Calculated properties

VReO4 [Cmmm] by DFT-r2SCAN => calculated band gap 0.00 eV
PtAlO4 [I41md] by PBE0 => calculated band gap 0.90 eV
Cd3ZnSe4 [P-43m] by Boltzmann equation in r²SCAN+rVV10 => proportion of κL due to wave-like phonon tunnelling at 300 K (Boltzmann equation, r2SCAN) 2.62 %, max-to-min anisotropy ratio of the phonon thermal conductivity at 300 K from r²SCAN BTE calculations 1.00, minimum principal component of κph(300 K) from the BTE at the r²SCAN level 4.99 W m⁻¹ K⁻¹, mean relative phonon linewidth at 300 K (dispersion-corrected r2SCAN) 2.5 %, r2SCAN BTE lattice thermal conductivity at 300 K, averaged over x, y and z 4.99 W m⁻¹ K⁻¹
SmCdGa [P-62m] by DFT-r2SCAN => ρ 8.04 g/cm3, signed distance to the hull of all other phases (positive above) -14 meV per atom, N(EF) 0.12 per eV per atom
β-BiNbO4 by DD-r²SCANH with spin-orbit coupling => difference between the lowest direct and fundamental band gaps (E_dir − Eg) in DD-r2SCANH 0.01 eV
Mg2Cu3Ge [P63/mmc] by DFT-r2SCAN => shear modulus 63 GPa, Young modulus 157 GPa
BaY2O4 [Pnma], start: r²SCAN, carriers: electrons by G0W0 from r²SCAN, with spin-orbit coupling where it matters, at 300 K => m*_DOS (electrons, G0W0) 0.71 mₑ
Cu2CdSiSe4 [I-42m] by DFT-r2SCAN => calculated smallest direct gap 0.75 eV
YAlN2 [Pmc21], (110) surface by DFT-r2SCAN => surface energy 1.29 J/m^2
Ge2AsTe4 [C2/m] by r²SCAN+rVV10 => net transport spin polarization along the majority-spin direction 0.00 %, rms Fermi velocity 6.17 10⁵ m/s, smallest principal plasma frequency 2.94 eV, resistivity–mean free path product 28.3 10⁻¹⁶ Ω m², ρλ figure of merit along the optimum axis 23.6 10⁻¹⁶ Ω m², product of bulk resistivity and mean free path along the least favourable axis 34.7 10⁻¹⁶ Ω m²
alpha-quartz GeO2 by DFT-HSE06 => calculated band gap 5.48 eV [measured: band gap = 6.6 eV (hexagonal, quartz type)]
Si2BP [R3m] by DFT-r2SCAN => ρ 2.58 g/cm3, cohesive energy of the solid 4.69 eV/atom, N(EF) 0.019 per eV per atom
ScAlN2 [Pmc21] by DFT-r2SCAN (remark: without LO-TO splitting) => highest Γ-point phonon frequency 737 1/cm
Bi3FeO7 [C2221] by DFT-HSE06 => calculated band gap 0.09 eV
Y3HfN4 [C2/m], spin-orbit: if heavy by the bands' velocities (r²SCAN, with PBEsol's spin-orbit correction) => r²SCAN intraband plasma frequency with spin-orbit coupling correction, if any 4.64 eV
Mg2VO3 [I4/mmm] by DFT-r2SCAN => maximum magnetic moment on an individual atom 2.12 μ_B, μ0M 0.00 T, min(E_non-FM) − EFM -255 meV per magnetic atom
AgCdInS3 [Cm] by DD-r²SCANH with spin-orbit coupling => difference between the lowest direct and fundamental band gaps (E_dir − Eg) in DD-r2SCANH 0.00 eV
Ca3SnTe4 [R-3m] by r²SCAN+rVV10, without spin-orbit coupling, averaged at 300 K, over all directions => mean hole effective mass mh* 0.61 mₑ
Zr5Se4 [I4/m] by DFT-r2SCAN => smallest principal value of the phonon-limited resistivity tensor at 300 K 95.83 μΩ-cm
Y3Cu2Ga [P-3m1], (01-13) surface by DFT-r2SCAN => surface energy 1.22 J/m^2
ScAlO3 perovskite [Pnma] by r²SCAN0 => static dielectric constant κ 17.1
CaFe2O4 [Cmcm] by DFT-r2SCAN (remark: without scattering by spins) => r2SCAN phonon thermal conductivity in the a direction at 300 K from Boltzmann transport theory 4.60 W m⁻¹ K⁻¹, κ_lat,b (300 K, BTE, r2SCAN) 4.00 W m⁻¹ K⁻¹, c-axis κ_lat at 300 K from first-principles Boltzmann transport (r²SCAN) 4.16 W m⁻¹ K⁻¹, κL (avg., isotopically pure, 300 K, r2SCAN-BTE) 4.26 W m⁻¹ K⁻¹, lattice thermal conductivity along the most conductive direction at 300 K (BTE, r2SCAN) 4.60 W m⁻¹ K⁻¹
Ti2GaSb3 [P-4m2] by DFT-r2SCAN => volume 20.3 Å^3/atom
Sc2NS [P63/mmc] by DFT-r2SCAN => ρ 3.93 g/cm3, signed distance to the hull of all other phases (positive above) 36 meV per atom, cohesive energy of the solid 6.07 eV/atom, N(EF) 0.42 per eV per atom
TlRhTe2 [P-3m1] by r²SCAN+rVV10 => formation energy per atom -0.40 eV/atom
Ba5Zn6 [Cmmm] by r²SCAN+rVV10 => resistivity–mean free path product 24.6 10⁻¹⁶ Ω m², ρλ figure of merit along the optimum axis 15.7 10⁻¹⁶ Ω m², product of bulk resistivity and mean free path along the least favourable axis 48.1 10⁻¹⁶ Ω m², net transport spin polarization along the majority-spin direction 0.00 %
Sc2GaAs [Cmcm] by DFT-r2SCAN => formation energy per atom -1.13 eV/atom
chalcopyrite LiInTe2 [I-42d] by G0W0 from r²SCAN, with spin-orbit coupling where it matters, at 300 K => valence-band density of states mass from G₀W₀ 0.59 mₑ
orthorhombic CaHfO3 by DFT-r2SCAN => calculated Kane energy at the minimum direct band gap 0.59 eV
SmCoSi [P4/nmm] by DFT-r2SCAN (remark: 4f moments left out) => total magnetic moment per atom 0.00 μB per atom
1T'-TaTe2 [C2/m] by DFT-r2SCAN => net transport spin polarization along the majority-spin direction 0.00 %, smallest principal plasma frequency 1.45 eV, maximum plasma frequency over all directions 3.53 eV, resistivity–mean free path product 38.1 10⁻¹⁶ Ω m², ρλ figure of merit along the optimum axis 18.4 10⁻¹⁶ Ω m², product of bulk resistivity and mean free path along the least favourable axis 84.1 10⁻¹⁶ Ω m²
CaVSi2O6 [C2/c] by r²SCAN+U+rVV10 => maximum magnetic moment on an individual atom 2.21 μ_B, μ0M 0.00 T, min(E_non-FM) − EFM -78 meV per magnetic atom